First-principles data

ordered Rb1.5K0.5O (P-4m2, no. 115) by DFT (r2SCAN) -> hole conductivity effective mass (directional harmonic mean) 3.320 m_e